Computed values

1. m-ZrO₂, defect pair of an aluminum-on-zirconium substitution and an yttrium-on-zirconium substitution, charge -1, spin 1/2, about C1 symmetry, nucleus: Zr with 7 O at 2.08 to 2.22 Å, 3.2 Å from the atom with the most spin: DD-PBE0 on HSE06 geometries (remark: this charge is never the stable one; the isotropic part is numerically unsure by about 3 MHz; the isotropic part lacks core polarization) isotropic ⁹¹Zr hyperfine coupling a 4.81 MHz